Calculated properties

| Formula | Space group | Case | Theory | Remark | Substitution energy E_sub [eV] |
|---|---|---|---|---|---|
| intermetallic Au₆Ag₂Zn₃ | C2/m | platinum substituting for silver (Pt_Ag), 1 in every 6 substituted | r2SCAN+SOC | doubtful: it includes the strain energy of another functional's geometry | -0.3 |
| intermetallic Ba₃Sr | P6̄m2 | lutetium substituting for barium (Lu_Ba) (next to 12 Ba), 1 in every 27 substituted | DFT-HSE06 | - | 1.1 |
| Sc₄SeS₃ | Pm3̄m | titanium substituting for scandium (Ti_Sc) (next to 6 S), 1 in every 16 substituted | DFT-r2SCAN | doubtful | 1.6 |
| nickel aluminate (NiAl₂O₄) | I4₁/amd | hafnium substituting for aluminum (Hf_Al), 1 in every 8 substituted | DFT-PBEsol | doubtful | -0.5 |
| Hf₄Se₇Te | P3m1 | iodine substituting for selenium (I_Se) (site 4 of 7), 1 in every 21 substituted | r2SCAN+D3(BJ) | - | 0.6 |
| IGZO (InGaZnO₄) | R3m | lithium substituting for gallium (Li_Ga), 1 in every 7 substituted | DFT-HSE06 | - | 5.0 |
| ScInGe₂O₇ | C2 | calcium substituting for scandium (Ca_Sc), 1 in every 4 substituted | DFT-PBEsol | - | 3.6 |
| tetragonal Pt₃Al | P4/mbm | copper substituting for platinum (Cu_Pt) (site 2 of 3), 1 in every 24 substituted | DFT-PBEsol | - | 0.2 |
| intermetallic Nb₉Mo₇ | Pm3̄m | vanadium substituting for niobium (next to 7 Mo and 1 Nb), 1 in every 18 substituted | DFT-HSE06 | - | 0.3 |
| Hf₃ZrC₂N₂ | R3m | silicon substituting for carbon (Si_C) (next to 3 Hf and 3 Zr), 1 in every 8 substituted | DFT-HSE06 | - | 4.1 |
| gadolinium ruthenium iodide Gd₇RuI₁₂ | R3̄ | hafnium substituting for gadolinium (Hf_Gd) (6-fold site), 1 in every 14 substituted | DFT-PBEsol | doubtful | 2.6 |
| TaCr2 | Fd-3m | Ag substituting for Ta, 1 in 8 | DFT-r2SCAN | - | 2.2 |
| digallium pentatelluride (Ga₂Te₅) | I4/m | aluminum substituting for gallium (Al_Ga), 1 in every 16 substituted | DFT-PBEsol | - | -0.3 |
| intermetallic Na₂AuSn₃ | P6₃/mmc | tungsten substituting for sodium (W_Na) (6-fold site), 1 in every 8 substituted | PET-OMat-S (machine-learned potential) | - | 4.0 |
| Cu₃PS₂Se₂ | Pmn2₁ | bismuth substituting for selenium (Bi_Se) (site 1 of 2), 1 in every 8 substituted | DFT-PBEsol | - | 1.6 |
| yttrium orthovanadate (YVO₄) | C2/c | tungsten substituting for yttrium (W_Y), 1 in every 4 substituted | DFT-PBEsol | - | 7.2 |